Simulation summary

compound, symmetry, functional, result
KYB12, Fm-3m, r2SCAN, per-atom electron population of the occupied K(3p) states 6.0; centroid of the occupied K 3p PDOS (E_F = 0) -13.32 eV; per-atom electron population of the occupied Y(4d) states 1.3; centroid of the occupied Y 4d PDOS (E_F = 0) -4.26 eV; per-atom electron population of the occupied B(2p) states 2.5; centroid of the occupied B 2p PDOS (E_F = 0) -4.42 eV
RbCu2AuS2, C2/m, r2SCAN+rVV10 shifted to the HSE06 gap, calculated energy difference ΔE (absorption onset minus band gap) 0.41 eV; optical absorption edge at 10 μm⁻¹ (direct transitions only) 3.00 eV; direct-transition absorption coefficient α(589 nm) 0.00 per μm; limiting efficiency of a 0.5-micrometre-thick solar cell based on the direct absorption spectrum 8.2 %
LaMg2Al2, I4/mmm, r2SCAN, reflectivity at 450 nm 61 %; reflectivity at 550 nm 59 %; reflectivity at 633 nm 58 %; reflectivity at 650 nm 58 %
LaYNi4Sn2, P-6m2, r2SCAN, E_f -0.47 eV atom⁻¹
Cu(BF4)F, P4/n, r2SCAN, elastic stiffness constant C11 54.0 GPa; elastic stiffness constant C12 52.3 GPa; elastic stiffness constant C13 11.9 GPa; elastic stiffness constant C33 216 GPa; elastic stiffness constant C44 23.3 GPa; elastic stiffness constant C66 13.1 GPa
C7H3NO4Zn, Pna21, r2SCAN+rVV10 shifted to the HSE06 gap, long-wavelength limit of the optical refractive index n_∞ 1.74; electronic contribution to the dielectric constant 3.04; 589 nm refractive index 1.78; long-wavelength birefringence 0.202; birefringence at 589 nm 0.226; constringence 29
NiPdAs, Pnma, r2SCAN, mean atoms-in-molecules (AIM) charge on Ni 0.13 e; mean atoms-in-molecules (AIM) charge on Pd -0.10 e; mean atoms-in-molecules (AIM) charge on As -0.03 e
InSi23, Pm-3n, r2SCAN, mean atoms-in-molecules (AIM) charge on In 0.54 e; mean atoms-in-molecules (AIM) charge on Si -0.02 e
PtGe2, Cmce, r2SCAN, elastic stiffness constant C11 217 GPa; elastic stiffness constant C12 89.0 GPa; elastic stiffness constant C13 89.7 GPa; elastic stiffness constant C22 217 GPa; elastic stiffness constant C23 99.9 GPa; elastic stiffness constant C33 222 GPa
(C4H8N10)Cl2·2H2O, P-1, r2SCAN+rVV10, shortest H–O bond length 0.98 Å; shortest H–N bond length 1.02 Å; shortest C–H bond length 1.08 Å; closest N–N contact distance 1.25 Å; shortest C–N bond length 1.29 Å; shortest H–Cl bond length 2.15 Å
Sr5VN5, Pbcm, r2SCAN, dE_g/dP 24.1 meV/GPa; calculated band gap volume deformation potential -1.99 eV; calculated dE_g^dir/d ln V -2.93 eV; B 82.5 GPa
Sc3Cu, Pnma, r2SCAN, per-atom electron population of the occupied Sc(3d) states 1.9; centroid of the occupied Sc 3d PDOS (E_F = 0) -1.13 eV; per-atom electron population of the occupied Cu(3d) states 9.6; centroid of the occupied Cu 3d PDOS (E_F = 0) -3.46 eV
FrInPb, P4/nmm, r2SCAN, DOS at the Fermi level 0.27 per eV per atom
ScHfNiRh, F-43m, r2SCAN, shortest Hf–Ni bond length 2.77 Å; shortest Hf–Rh bond length 2.77 Å; shortest Sc–Ni bond length 2.77 Å
WNi6Rh, I4/mmm, r2SCAN, per-atom electron population of the occupied W(5d) states 4.9; centroid of the occupied W 5d PDOS (E_F = 0) -3.90 eV; per-atom electron population of the occupied Ni(3d) states 8.8; centroid of the occupied Ni 3d PDOS (E_F = 0) -2.11 eV; per-atom electron population of the occupied Rh(4d) states 8.3; centroid of the occupied Rh 4d PDOS (E_F = 0) -3.86 eV
YMn5Al7, Cm, r2SCAN, compression modulus 88 GPa
HfNi2ZnAl4, I4/mmm, r2SCAN, shortest Ni–Al bond length 2.39 Å; shortest Hf–Zn bond length 2.81 Å
V6MnGe, Pm-3, r2SCAN, magnetic polarization J 0.005 T; Fermi-level spin polarization 2 %
LaBi3Ni4O12, P1, HSE06, largest sphere-integrated Ni moment magnitude 1.69 μ_B
K2S2O7, C2/c, r2SCAN shifted to the HSE06 gap, optical absorption edge at 1 μm⁻¹ (direct transitions only) 8.53 eV; calculated energy difference ΔE (absorption onset minus band gap) 1.04 eV; optical absorption edge at 10 μm⁻¹ (direct transitions only) 9.23 eV; direct-transition absorption coefficient α(589 nm) 0.00 per μm; limiting efficiency of a 0.5-micrometre-thick solar cell based on the direct absorption spectrum 0.0 %
YCoC2, Cc, r2SCAN, elastic stiffness constant C46 5.0 GPa
CaGa2Cl8, C2/m, r2SCAN+rVV10, per-atom electron population of the occupied Ga(4s) states 0.9; band center ε_4s − E_VBM of occupied Ga states -7.53 eV; per-atom electron population of the occupied Ga(4p) states 1.5; per-atom electron population of the occupied Cl(3p) states 5.5; band center ε_3p − E_VBM of occupied Cl states -1.33 eV
C12H18O4, P-1, r2SCAN + SOC, VB spin splitting 0.00 meV; spin-splitting parameter α of the valence band 0.00 eV Å; SOC-induced conduction-band spin splitting 0.00 meV; conduction-band spin-splitting coefficient α 0.00 eV Å
Fr5CuPoO2, P4/mmm, r2SCAN+rVV10, per-atom electron population of the occupied Cu(3d) states 9.5; band center ε_3d − E_VBM of occupied Cu states -2.00 eV; per-atom electron population of the occupied Po(6p) states 5.2; band center ε_6p − E_VBM of occupied Po states -1.63 eV; per-atom electron population of the occupied O(2p) states 5.3; band center ε_2p − E_VBM of occupied O states -2.20 eV